Rb2As3 (Fmmm, No. 69) | HSE06 with spin-orbit coupling | minimum direct gap minus fundamental gap from HSE06 with spin-orbit coupling 0.00 eV | SOC-induced band gap narrowing (HSE06) 0.01 eV
HgMg2Se3 (Cc, No. 9) | HSE06 with spin-orbit coupling | minimum direct gap minus fundamental gap from HSE06 with spin-orbit coupling 0.00 eV | SOC-induced band gap narrowing (HSE06) 0.11 eV
Bi3TlTe2I6 (R-3m, No. 166) | HSE06 with spin-orbit coupling | minimum direct gap minus fundamental gap from HSE06 with spin-orbit coupling 0.10 eV | SOC-induced band gap narrowing (HSE06) 0.91 eV
Si5Se6 (F-43m, No. 216) | HSE06 with spin-orbit coupling | minimum direct gap minus fundamental gap from HSE06 with spin-orbit coupling 0.00 eV | SOC-induced band gap narrowing (HSE06) 0.05 eV
TlPbF3 (Pnma) | HSE06 with spin-orbit coupling | minimum direct gap minus fundamental gap from HSE06 with spin-orbit coupling 0.05 eV | SOC-induced band gap narrowing (HSE06) 0.31 eV
AlZnHgCuTe4 (I-4, No. 82) | HSE06 with spin-orbit coupling | minimum direct gap minus fundamental gap from HSE06 with spin-orbit coupling 0.00 eV | SOC-induced band gap narrowing (HSE06) 0.25 eV
MgCu2Te2 (P-3m1, No. 164) | HSE06 with spin-orbit coupling | minimum direct gap minus fundamental gap from HSE06 with spin-orbit coupling 0.96 eV | SOC-induced band gap narrowing (HSE06) 0.27 eV